Simulation summary

| compound | case | method | remark | result |
|---|---|---|---|---|
| surface reaction SiI(CH₃)₃_ads → SiI(CH₃)₂_ads + CH₃_ads over Cu(111) | - | rev-vdW-DF2 | this method missed its lab check; only an estimate, as no saddle converged | transition-state energy relative to the adsorbed reactant 1.04 eV; saddle-point energy with respect to the gaseous reactant 0.37 eV |
| gas-phase reaction SnMeCl3 → SnMeCl2 + Cl | - | a collision-limit estimate on PBE0-D3(BJ) | not checked against measurements | upper-bound log10 k(p→∞) at 200 °C, with k in s⁻¹ -22.7; upper-bound log10 k(p→∞) at 300 °C, with k in s⁻¹ -15.7; upper-bound log10 k(p→∞) at 400 °C, with k in s⁻¹ -10.7 |
| gaseous C2H5I⁻ | doublet, in loosely held pieces, anion of: iodoethane | ωB97X-D3(BJ) | - | vibrational zero-point energy 1.632 eV; lowest harmonic wavenumber ν̃_min 53 1/cm; highest ν_harm 3261 1/cm |
| amorphous InGaZnO₄ cooled from the melt at 3 K/ps | Zn atom (bonded to 4 O at 1.89 to 2.15 Å), defect-free, melt-quenched sample 2 | LAK on r²SCAN geometries | such values missed their lab check; a learned potential made the glass | nuclear quadrupole coupling constant C_Q of ⁶⁷Zn -31.9 MHz |
| isolated neutral Sn–Xe atom pair | lowest electronic state found, unrestricted calculation | scalar-relativistic r²SCAN | - | ⟨S**2⟩ at r = 1.4 Å 2.01; ⟨S**2⟩ at r = 1.5 Å 2.01; ⟨S**2⟩ at r = 1.6 Å 2.01; ⟨S**2⟩ at r = 1.8 Å 2.01; ⟨S**2⟩ at r = 2 Å 2.01; ⟨S**2⟩ at r = 2.2 Å 2.01 |
| hexagonal lanthanum oxide | Hᵢ-Hᵢ pair, charge -1, spin 1/2, about C2 symmetry, nucleus: La with 7 O at 2.35 to 2.76 Å, 4.81 Å from the atom with the most spin, mean of 2 alike | hybrid DFT (HSE06) | this charge is never the stable one; the isotropic part lacks core polarization | smallest-magnitude principal value of the ¹³⁹La hyperfine tensor 17.9 MHz; lanthanum-139 principal hyperfine constant A2 (second largest in magnitude) 18.0 MHz; largest-magnitude principal value of the ¹³⁹La hyperfine tensor 28.0 MHz |
| chlorinated monoclinic HfO₂(1̄11) (2.3 terminal + 6.9 bridging Cl nm⁻²) | etch step *HfCl3 + HF(g) → *HfCl3-F + H (on 1 O) (HF splitting its H-F bond), 1.31 nm^2 surface supercell | transition-state theory on HSE06-D3(BJ)//r²SCAN+rVV10 | not checked against measurements; includes the strain of a crowded layer | log10 of the reaction rate per free site (s⁻¹) from the gas at 1 Torr and 25 °C -11.1; log10 of the reaction rate per free site (s⁻¹) from the gas at 1 Torr and 250 °C -5.4; log10 of the reaction rate per free site (s⁻¹) from the gas at 1 Torr and 600 °C -2.3; log10 of the rate constant (s⁻¹) from the adsorbed state at 25 °C -6.4; log10 of the rate constant (s⁻¹) from the adsorbed state at 250 °C 1.3; log10 of the rate constant (s⁻¹) from the adsorbed state at 600 °C 5.4 |
| diamond cubic silicon | B_Si-Cᵢ pair, ground-state configuration in each charge state | hybrid DFT (HSE06) | - | trace of the relaxation volume tensor for q = +1, EF at the VBM -3.8 Å^3; relaxation volume for q = +1, EF at the CBM -6.7 Å^3; sensitivity of the defect formation energy to biaxial tensile strain in the (001) plane, charge state +1, electron chemical potential at the VBM 29 meV/%; lowest slope of formation energy vs. tensile strain among defect orientations, uniaxial stress along [110], charge +1, Fermi level at the valence band maximum -44 meV/%; maximum strain derivative of the defect formation energy over orientations, uniaxial tension along [110], charge state +1, Fermi level at the VBM 72 meV/% |